compound	space group	system	theory	remark	result
P-4m2 GaAlAs2 with 3.4×10²⁰ O atoms/cm³ occupying 1.56% of the As positions	-	ordered alloy, periodic array of neutral dopants, at the undoped r2SCAN lattice, site symmetry mm2, no spin-orbit coupling	LAK on r2SCAN geometries	not checked against measurements; another form is close in energy, and other methods may prefer it	computed minority-spin in-gap impurity band centroid above the valence band edge 1.63 eV; computed bottom of the in-gap minority-spin impurity band, measured from the valence band maximum 1.31 eV; computed E_top − E_VBM of the minority-spin in-gap impurity band 1.77 eV; electron filling of the in-gap impurity band (minority spin) 0.0 %; weight of the minority-spin in-gap impurity states on the O site 7 %; degree of localisation of the minority-spin in-gap impurity band on the atoms neighbouring O 42 %
Sc at the Σ = 5 (310)[001] symmetric tilt grain boundary in bcc Mo	-	on Mo sites, solute coverage 3.19 atoms/nm²	PBEsol + Landauer transport	the same calculation in r2SCAN missed its lab check on pure metals' clean boundaries; may not be converged	excess specific resistance relative to the clean boundary 0.314 fΩ m²; Sharvin-corrected specific resistance 0.951 fΩ m²; mean reflection coefficient for electrons 54.7 %; Landauer conductance per unit area 0.5745 ×10¹⁵ S/m²
surface reaction RuF5* → RuF4* + F* on aluminum-terminated RuAl(100) precovered with 2.8 CH3CH(CH2)CH3/nm²	-	supercell area of 1.07 nm²	harmonic transition-state theory on RPBE//rev-vdW-DF2	it may split as it lands; may be too fast, as any rise to the separated fragments isn't counted	log10(k_1/s⁻¹), forward step, T = 200 °C 5.6; log10(k_1/s⁻¹), forward step, T = 300 °C 6.9; log10(k_1/s⁻¹), forward step, T = 400 °C 7.9
amorphous Ga-Zn oxide (Ga:Zn = 1:1)	-	36 Ga atoms, defect-free, quenched sample 4	HSE06 on r2SCAN geometries	such values missed their lab check; a learned potential made the glass	overall mean magnitude of the ⁷¹Ga NMR quadrupolar coupling C_Q 16.5 MHz; mean absolute ⁷¹Ga quadrupolar coupling constant C_Q over the 28 sites coordinated by 4 O atoms 16.9 MHz; mean absolute ⁷¹Ga quadrupolar coupling constant C_Q over the 8 sites coordinated by 5 O atoms 15.0 MHz
a-In–Ga–Zn–O with cation ratio In:Ga:Zn = 10:1:1	-	O atom (bonded to 3 In; 3.57 Å from the defect) at interstitial H (charge -1; as H on metal; nearest metals In at 1.8 Å, In at 2.8 Å, Zn at 2.9 Å, Ga at 3.2 Å and In at 3.2 Å)	r²SCAN	such values missed their lab check; a learned potential made the glass; usually not the lowest form at this charge; includes a lasting rearrangement of the glass; the sign means little, as η is near 1	C_Q (e²qQ/h) of ¹⁷O -4.75 MHz; quadrupolar asymmetry parameter η_Q 0.98
EtSH adsorbed on fluorinated wurtzite ZnO(0001), with 5.6 bridging F per nm²	-	coverage 0.92 × 10¹⁴ cm⁻², molecular state	r2SCAN+rVV10	the slab has an unscreened polarization field; a bond of the surface opens	d_min(S_ads-Zn_surf) 2.45 Å; min. d(H···F), H-bond with the adsorbed molecule's S-H as the donor 1.97 Å; largest change in S-H bond length on adsorption 0.010 Å
a-Hf2Si2O5N2	-	one Ar atom, most favorable site in one cell, center to nearest glass atom 2.68 Å before insertion, shortest contact after insertion 2.84 Å for Ar–O, no thermal motion	r2SCAN+rVV10	a learned potential made the glass	atoms-in-molecules (AIM) charge on argon -0.01 e; largest atomic displacement u_max (glass atoms only) 0.18 Å; strain energy E_strain of the host glass 0.07 eV
amorphous Si4O5N2 with one added Ti atom	-	q = +1, cell-to-cell mean	HSE06 on r2SCAN geometries	not checked against measurements; a learned potential made the glass; an electronic state is unsure; a saddle is unconfirmed	E_m for migration 10 Å away from the lowest-energy site 2.60 eV
amorphous Ga-Zn-O with Ga:Zn = 1:2	-	Zn atom (bonded to 3 O; 3.89 Å from the defect) at interstitial H (charge +1; as a hydroxyl; nearest metals Zn at 2.3 Å, Zn at 2.4 Å, Ga at 2.6 Å, Zn at 2.7 Å and Zn at 3.1 Å)	LAK on r2SCAN geometries	such values missed their lab check; a learned potential made the glass; includes a lasting rearrangement of the glass	electric quadrupole interaction constant C_Q(⁶⁷Zn) 53.5 MHz
4H-silicon carbide	P63mc, no. 186	nearest-neighbor O(i)–Sc(Si) pair, 4H, k site of the Si sublattice, charge state 0 with S = 1/2, near-Cs symmetry	r2SCAN on HSE06 geometries	-	integrated spin density summed over all C sites 0.80 electrons; integrated spin density summed over all O sites 0.08 electrons; integrated spin density summed over all Sc sites 0.07 electrons; integrated spin density summed over all Si sites 0.05 electrons
rutile germanium dioxide	P42/mnm, no. 136	Cr(Ge) defect, charge +1, spin 1/2, about D2h symmetry, nucleus: O with 1 Cr at 1.84 Å and 2 Ge at 1.90 to 1.96 Å, 1.84 Å from the atom with the most spin, mean of 4 alike	HSE	-	smallest-magnitude principal value of the ¹⁷O hyperfine tensor 2.99 MHz; principal component of A(¹⁷O) with the second-largest magnitude -6.18 MHz; oxygen-17 hyperfine interaction tensor eigenvalue farthest from zero 31.5 MHz; core-polarization contribution to the ¹⁷O isotropic hyperfine coupling constant -10.2 MHz
short-circuited Pd(001)/PbZr0.5Ti0.5O3(001)/Pd(001) capacitor with a tetragonal P4mm film	-	16 cation planes thick, ending in (Zr,Ti)O2 below and PbO above, ordered alloy, fcc Pd strained to fit the film, single domain	TASK on r2SCAN+rVV10 geometries	not checked against measurements; sensitive to the k-mesh; sensitive to spin; an interface reacted	difference in average electron barrier height of the two interfaces (polarization up minus down) 0.89 eV
SiHCl3(ads) → SiHCl2(ads) + Cl(ads) on TaSi2(10-12) (Si termination, Ta precoverage 17.7 nm⁻²)	-	supercell area of 1.53 nm²	r2SCAN+rVV10//rev-vdW-DF2	the same calculation in rev-vdW-DF2 missed its lab check on clean surfaces' barriers; an adsorbed state may be short-lived; it may split as it lands; the layer has a lower arrangement that the search missed; the saddle is mainly another motion than the bond's breaking; further bonds break past the saddle	activation barrier relative to the adsorbed reactant 0.05 eV
adsorbed CH2F2 on a bare monoclinic HfO2 (-111) surface	-	coverage 0.76 × 10¹⁴ cm⁻², molecular state	RPBE-D3//r2SCAN+rVV10	not checked against measurements	adsorption energy, negative when adsorption is favourable -0.45 eV
AlP (F-43m) with C on 3.12% of the P sites (7.6×10²⁰ cm⁻³)	-	periodic array of neutral dopants, at the undoped r2SCAN lattice, no spin-orbit coupling	r²SCAN	not checked against measurements	rigid-band E_V − E_F of the undoped host at the same hole density 0.129 eV; Fermi-level density of states N(E_F) for the same number of holes in rigid host bands 8.5e+21 per eV per cm³
divanadium nitride	P-31m, no. 162	B interstitial migration, highest TS for 2D diffusion in the (001) plane, B coordination: 6 V	r²SCAN	-	partial charge on boron from Bader analysis -0.96 e; B Bader volume 9.8 Å³